When CsCu3S2 (C2/m) is calculated with PBEsol, the mean radius of the first coordination shell around the copper site is 2.488 Å.